First-principles data

Crystal  Case  Functional  Remark  Areal density of contacts from the film's Zr to the electrode's Rh [per nm²]  Shortest length of contacts from the film's Zr to the electrode's Rh [Å]  Mean length of contacts from the film's Zr to the electrode's Rh [Å]
polar o-phase (Pca21) Hf0.5Zr0.5O2 (111) layer between two grounded Rh (111) contacts  6 cation planes thick, ordered alloy, fcc Rh strained to fit the film, abrupt single-domain model, polarization counted from cubic fluorite, with 1/2 O added for each outermost cation at its top interface, polarized away from the top interface, at the interface that the polarization points away from  r2SCAN+rVV10  not checked against measurements  11.0  3.36  3.59